Formula  Space group  Case  Method  Volume [Å³/atom]
Mo2Ru5Co  Amm2  -1% biaxial strain in the (010) plane  PBE  13.7
ordered Si0.5Ge0.5  P63/mmc  -  GFN1-xTB (tight binding)  18.6
SnMoS4  P-6m2  +2% equibiaxial strain in (0001)  PBE+D3(BJ)  20.1
ordered LiTa0.5Nb0.5O3  R-3  -  PBE  10.8
CSi3  R3m  -  PBEsol  14.3
ZrNbN2  P3m1  -  PBE  11.4
PbCdS2  R-3m  -  LDA  22.1
Bi2ScAlO6  P4/mmm  -  PBE  12.2